{"formula": "Na2Li3RuO4", "sg": "C2", "xc": "r2SCAN", "V/N [Å3/atom]": 11.6}
{"formula": "ZrPtAl", "sg": "P-62c", "case": "platinum-site iridium (next to 6 Al and 3 Zr), site fraction 1/12", "xc": "HSE06", "near-Fermi-level density of states (DOS, window half-width ≈ 0.4 eV) [states/eV per atom]": 0.324}